Crystal & Symmetry & Functional & Remark & net magnetization [Bohr magnetons per atom] \\
\hline
CsLaFe12O20 & F23 & DFT-HSE06 & - & 0.0 \\
NiAs$_2$S$_4$ & Pnma, orthorhombic & r2SCAN+rVV10 & - & 0.0 \\
InB & R$\bar{3}$m, rhombohedral & DFT-r2SCAN & - & 0.0 \\
Sc2W & P4/nmm & DFT-r2SCAN & the magnetic order is undecided & 0.5 \\
cobalt thiogallate & P$\bar{3}$m1, trigonal & r2SCAN+rVV10 & the magnetic order is undecided & 0.0 \\
LaIn$_3$O$_6$ & Cmcm, orthorhombic & DFT-r2SCAN & - & 0.0 \\
Al$_2$NbVTe$_6$ & C2/m, monoclinic & r2SCAN+rVV10 & the magnetic order is undecided & 0.2 \\
ScMn3P3 & P-31m & r2SCAN+rVV10 & - & 0.0 \\
Mg$_3$ScN$_3$ & R$\bar{3}$, rhombohedral & DFT-r2SCAN & - & 0.0 \\
ZrSi$_3$ & I4/mmm, tetragonal & DFT-r2SCAN & - & 0.0 \\
tellurium trioxide & C2, monoclinic & DFT-r2SCAN & - & 0.0 \\
LiH & F-43m & HSEsol & - & 0.0 \\
Zr$_7$Mn$_2$Ru$_2$AlO$_2$ & Imm2, orthorhombic & DFT-r2SCAN & - & 0.0 \\
Sr2MgZn2O5 & C2/m & DFT-r2SCAN & - & 0.0 \\
K$_2$NaMg$_4$Ga$_4$NH$_2$O$_2$F$_{24}$ & P1, triclinic & DFT-r2SCAN & - & 0.0 \\
Sr$_2$Ge$_2$Si & I4$_1$22, tetragonal & DFT-r2SCAN & - & 0.0 \\